r2SCAN run on molybdenum dichloride dioxide (Pna2_1) finished: calculated density = 3.00 g/cm^3, E_hull (compound itself excluded from the hull) = -45 meV per atom, cohesive energy (E_coh) = 4.41 eV atom⁻¹; vs observed: MoO2Cl2 (phase not stated): density 3.31 g/cm³ (290 K)
r2SCAN run on TiReTc2 (Fm-3m) finished: calculated density = 12.22 g/cm^3, E_hull (compound itself excluded from the hull) = 24 meV per atom, cohesive energy (E_coh) = 6.51 eV atom⁻¹, D(EF) = 0.68 per eV per atom
r2SCAN run on PdLi3HF2 (P4mm) finished: calculated density = 4.29 g/cm^3, E_hull (compound itself excluded from the hull) = 77 meV per atom, cohesive energy (E_coh) = 3.76 eV atom⁻¹, D(EF) = 0.08 per eV per atom
r2SCAN run on BaTl3 intermetallic (Pm-3m) finished: calculated density = 9.44 g/cm^3, E_hull (compound itself excluded from the hull) = 87 meV per atom, cohesive energy (E_coh) = 2.38 eV atom⁻¹, D(EF) = 0.78 per eV per atom
r2SCAN run on RuRhSb2 (Pmc21) finished: calculated density = 10.02 g/cm^3, E_hull (compound itself excluded from the hull) = 10 meV per atom, cohesive energy (E_coh) = 4.57 eV atom⁻¹, D(EF) = 0.21 per eV per atom
r2SCAN+rVV10 run on hexagonal potassium antimonide finished: calculated density = 2.36 g/cm^3, E_hull (compound itself excluded from the hull) = -67 meV per atom, cohesive energy (E_coh) = 1.94 eV atom⁻¹; vs observed: density 2.35 g/cm³ (hexagonal, calculated from crystal structure)
r2SCAN+rVV10 run on gallium thorium selenide GaTh3Se3 (Pm-3m) finished: calculated density = 7.99 g/cm^3, E_hull (compound itself excluded from the hull) = 93 meV per atom, cohesive energy (E_coh) = 5.83 eV atom⁻¹, D(EF) = 0.26 per eV per atom
r2SCAN run on cesium lithium hafnium telluride Cs2Li2HfTe4 (C2/m) finished: calculated density = 5.31 g/cm^3, E_hull (compound itself excluded from the hull) = 31 meV per atom, cohesive energy (E_coh) = 3.43 eV atom⁻¹
r2SCAN run on bismuth rhodium sulfide BiRhS (Pca2_1) finished: calculated density = 9.62 g/cm^3, E_hull (compound itself excluded from the hull) = 26 meV per atom, cohesive energy (E_coh) = 4.03 eV atom⁻¹; vs observed: BiRhS (pyrite-type derivative, P213): density 9.88 g/cm³ (298 K, X-ray density)
r2SCAN run on barium neodymium gallium oxide Ba2NdGaO5 (P2_1) finished: calculated density = 6.07 g/cm^3, E_hull (compound itself excluded from the hull) = 10 meV per atom
r2SCAN run on lithium lanthanum antimonide LiLaSb2 (P4/nmm) finished: calculated density = 5.99 g/cm^3, D(EF) = 0.153 per eV per atom
PBEsol run on lutetium rhodium boride LuRh2B2 (I4/mmm) finished: calculated density = 10.82 g/cm^3, D(EF) = 0.35 per eV per atom
r2SCAN+rVV10 run on zinc-blende indium phosphide finished: calculated density = 4.75 g/cm^3, E_hull (compound itself excluded from the hull) = -251 meV per atom, cohesive energy (E_coh) = 3.45 eV atom⁻¹; vs observed: density 4.78 g/cm³ (single crystal, 298 K), cohesive energy 3.3 eV per atom (zincblende)
PBEsol run on yttrium bismuth telluride YBiTe (P4/nmm) finished: calculated density = 8.18 g/cm^3, D(EF) = 0.18 per eV per atom
PBEsol run on lithium osmium phosphide Li2OsP2 (P4/mbm) finished: calculated density = 6.48 g/cm^3, D(EF) = 0.30 per eV per atom
PBE run on cesium rhodium sulfide CsRhS2 (R3m) finished: calculated density = 5.45 g/cm^3, E_hull (compound itself excluded from the hull) = 22 meV per atom, cohesive energy (E_coh) = 3.83 eV atom⁻¹
r2SCAN run on Mg5Ca7Te4O24 (P-4) finished: calculated density = 4.66 g/cm^3, E_hull (compound itself excluded from the hull) = 26 meV per atom, cohesive energy (E_coh) = 5.01 eV atom⁻¹
r2SCAN+rVV10 run on terbium zirconium antimonide TbZrSb (I4/mmm) finished: calculated density = 8.18 g/cm^3, E_hull (compound itself excluded from the hull) = -18 meV per atom, D(EF) = 0.93 per eV per atom
r2SCAN run on lanthanum technetium silicide LaTc2Si2 (I4/mmm) finished: calculated density = 7.04 g/cm^3, E_hull (compound itself excluded from the hull) = 14 meV per atom, D(EF) = 0.78 per eV per atom
r2SCAN+rVV10 run on Be2KH2F3 (P31m) finished: calculated density = 2.05 g/cm^3, cohesive energy (E_coh) = 4.14 eV atom⁻¹
r2SCAN+rVV10 run on antimony trisulfide (P2_1/m) finished: calculated density = 4.57 g/cm^3, E_hull (compound itself excluded from the hull) = 6 meV per atom, cohesive energy (E_coh) = 3.28 eV atom⁻¹; vs observed: Sb2S3 (Pnma): cohesive energy 3.12 eV per atom (heats of formation); Sb2S3 (stibnite, Pnma): density 4.63 g/cm³ (specific gravity of mineral)
r2SCAN run on BaCd2Pb2 intermetallic (I4/mmm) finished: calculated density = 8.18 g/cm^3, E_hull (compound itself excluded from the hull) = -11 meV per atom, cohesive energy (E_coh) = 2.39 eV atom⁻¹, D(EF) = 0.42 per eV per atom
r2SCAN run on ordered LiMg0.5Hg0.5B (P3m1) finished: calculated density = 4.82 g/cm^3, cohesive energy (E_coh) = 3.11 eV atom⁻¹, D(EF) = 0.237 per eV per atom
r2SCAN+rVV10 run on H5O2F (P2_1) finished: calculated density = 1.44 g/cm^3, E_hull (compound itself excluded from the hull) = 19 meV per atom, cohesive energy (E_coh) = 3.52 eV atom⁻¹